First-principles data

ordered Na1.5Li0.5MoO4 (No. 166); DFT (r2SCAN); theoretical band gap E_g 4.75 eV
C2 Sn2 Zr3 (No. 164), compare: mixture; PBE against the same mixture; energy above the competing phase assemblage with the Perdew-Burke-Ernzerhof functional 35 meV atom⁻¹